DFT results

Crystal; Symmetry; Functional; Formation energy from the elements [eV per atom]; experiment
GaNbO3; P21/c; r²SCAN; -2.36; -
ordered W0.5Mo0.5O3; P212121, #19; HSE; -1.98; -
CoLi2P4O12; Pnma, #62; HSE; -2.27; -
MoScN2; R-3, #148; r²SCAN; -1.31; -
Li2PtCu; Fm-3m; r²SCAN; -0.30; -
SnN2O6; P213, #198; r²SCAN+rVV10; -0.57; -
AgInS2; Fd-3m; r²SCAN; -0.53; -
tin hypothiodiphosphate (Sn2P2S6); Pc, #7; r²SCAN; -0.41; -
SnGaCa2N3; Cm, #8; r²SCAN; -0.73; -
Ag3Sc2Ge3; Amm2, #38; r²SCAN; -0.35; -
Ti2Si2O7; C2/c, #15; r²SCAN+U; -3.15; -
NbAgSrO4; Pc, #7; r²SCAN; -2.52; -
W2InYN6; I-4m2, #119; r²SCAN; -0.65; -
TaSn2Tl2O5; P2/c, #13; r²SCAN; -1.75; -
Ti3CaO6; Ia-3, #206; r²SCAN; -3.21; -
RuAl2Sn4; I4/mmm; r²SCAN; -0.17; -
zircon-type hafnium orthosilicate; -; PBE0; -3.32; formation enthalpy -2050.6 kJ/mol (hafnon (zircon structure), 298 K, drop solution calorimetry)
Fe3Mg5H20; I-4, #82; r²SCAN; -0.21; -
MoTaRhO7; P21212, #18; r²SCAN+rVV10; -2.18; -
Mo2SrO6; P4/m, #83; r²SCAN; -2.45; -
ZnHf2O5; Cmc21; r²SCAN; -3.23; -
YBiCoO6; P-1, #2; r²SCAN+U+rVV10; -1.77; -
Mn3BaS4; I-42d, #122; r²SCAN; -1.41; -
MgSb5; P-3m1, #164; r²SCAN+rVV10; -0.11; -